Computed values

| formula | symmetry | method | electron effective mass [m0] |
|---|---|---|---|
| anatase HfO2 | I41/amd | DFT-LDA | 0.58 |